{"compound": "pristine Cu(111) after an uptake of 4.6 O atoms nm⁻²", "system": "recoil ejection of CuO from the surface, recoil of 7.869 eV along the outward normal given to the entire CuO group with the ligands it shares with neighbours, 9 Cu–Cu and 2 O–Cu surface bonds, Cu 1.10 Å beneath the top atom, cell area 0.66 nm², 0 K, one trajectory", "method": "r2SCAN molecular dynamics", "upward displacement of the CuO after 128.42 fs [Å]": 3.52, "upward displacement of the CuO after 180.31 fs [Å]": 4.02}